Calculated properties

Within DFT (r2SCAN), K₂B₁₂H₃Br₉ [No. 146] is found to have a net magnetic moment μ of 0.00 μB per atom.